formula  symmetry  case  method  result
Ag2Cu2O2(SeO3)  P-1, No. 2  -  r2SCAN+rVV10  largest atomic moment 0.58 μB; magnetisation 0.00 T; lead of parallel spins over the best other order -53 meV per magnetic atom
Ga4Si5O15  C2, No. 5  no spin  r2SCAN meta-GGA  density 3.45 g/cm³; cohesive energy 5.81 eV/atom
Fe5CoSn2  Amm2, No. 38  -  r2SCAN meta-GGA  bulk modulus 123 GPa
ordered CaGe0.5Si0.5O3  P21/c, No. 14  -  HSE06 hybrid DFT  computed band gap 4.7 eV